Calculated properties

Zr6FeP2 [P-62m] was studied in r²SCAN, where its ρλ along the worst axis equals 38.8 ×10⁻¹⁶ Ω m².
Sc4Co2RhGa [R-3m] was studied in r²SCAN, where its ρλ along the worst axis equals 532 ×10⁻¹⁶ Ω m².
Hf6CoAl2 [P-62m] was studied in r²SCAN, where its ρλ along the worst axis equals 28.8 ×10⁻¹⁶ Ω m².
Co5Ni6Pd [Cmmm] was studied in r²SCAN, where its ρλ along the worst axis equals 9.68 ×10⁻¹⁶ Ω m² and its charge-current spin polarization Pj equals 76 %.